{"compound": "Ba2LaTeO6", "space_group": "C2/m", "method": "HSE06", "calculated E_gap [eV]": 0.0}
{"compound": "rhombohedral In₂AsSe", "space_group": "#166", "method": "r2SCAN", "calculated E_gap [eV]": 0.0}